{"formula": "Co2PdCuO", "sg": "P4/mmm", "xc": "PBEsol", "remark": "doubtful: the cell and its end members may not have kept one structure", "mixing energy relative to Pd3CuO and Co3CuO in the Pm-3m structure [meV per atom]": 20.62}
{"formula": "tetragonal Co5Cu2O2Pd", "sg": "I4/mmm, tetragonal", "xc": "r²SCAN-L", "remark": "doubtful: it includes the strain energy of another functional's geometry", "mixing energy relative to Pd3CuO and Co3CuO in the Pm-3m structure [meV per atom]": -13.43}